Computed values

With DFT (r2SCAN), we obtain for monoclinic In$_{4}$Ga$_{3}$AlP$_{8}$ (Cm, no. 8) an a of 13.91 Å, a cell parameter along the b axis of 8.036 Å and a c-axis length of 8.051 Å.

Calculations on orthorhombic Al$_{2}$B$_{3}$N$_{5}$ (Imm2, no. 44) with hybrid DFT (HSE06) yield an a of 2.746 Å, a cell parameter along the b axis of 13.67 Å and a c-axis length of 3.992 Å.

With MS-B86bl, we obtain for monoclinic Mo$_{4}$S$_{3}$Se$_{2}$Te$_{3}$ (Pm, no. 6) a calculated widest DOS gap near the Fermi level E$_{F}$ of 0.826 eV and a calculated energy of the lowest unoccupied state relative to the highest occupied state of 0.826 eV.

Calculations on a neutral O vacancy (site 2 of 8) in Mg2Cd3Zn3O8 (Pm) (32-atom cell, from the pure elements) with DFT (r2SCAN) yield an E$_{form}$ of 3.6 eV.